| Compound | Case | Functional | Remark | ¹⁷O QCC (C_Q) [MHz] | Asymmetry η_Q of the quadrupole coupling tensor |
|---|---|---|---|---|---|
| amorphous InGaZnO4 cooled from the melt at 3 K/ps | O atom (bonded to 2 In and 1 Zn; 2.99 Å from the defect) at an O vacancy holding one H (charge +1; as H on metal; the missing O was bonded to 1 In, 1 Ga and 2 Zn; nearest metals Ga at 1.9 Å, Zn at 2.1 Å, Zn at 2.5 Å, In at 2.6 Å and Ga at 3.5 Å) | r2SCAN | such values missed their lab check; a learned potential made the glass | 5.57 | 0.53 |